First-principles data

amorphous HfO2 film with TiN(001) top and bottom electrodes and 5.2 × 10¹⁴ cm⁻² of extra oxygen, Ti atom (bonded to 2 O at 1.85 to 2.20 Å and 4 N at 2.07 to 2.15 Å; bonded to the added O; in the electrode's outer plane) at O on N's site (in the electrode's outer plane) in a stack by PBEsol ΔSCF on r2SCAN geometries (remark: atoms' shifts narrowly missed their lab check; one small model of the interface; the stack has a lower, rebuilt form) -> Ti 2p3/2 binding energy relative to the Fermi level, calibrated to one measured line 456.06 eV, ΔEB(Ti 2p) relative to the electrode-interior average without the defect 0.55 eV, titanium 2p chemical shift excluding final-state screening, referred to the average photoemission line inside the electrode when the defect is not present 0.45 eV, final-state contribution to the Ti 2p core-level shift relative to the mean line inside the electrode without the defect 0.10 eV
clean TiN(100) slab, surface Ti atom (bonded to 5 N, and to O of the adsorbate; 0.1 Å below the adsorbate-free surface's top heavy atom) beside intact adsorbed HCOOH, coverage 0.86 per nm² by RPBE ΔSCF on r2SCAN+rVV10 geometries (remark: its lab check passed, but had no case like this; its calibration, in a metal, may not carry over; at best metastable, as a reacted form is lower) -> Ti 2p3/2 binding energy (referenced to the Fermi level, calibrated to one measured line) 454.90 eV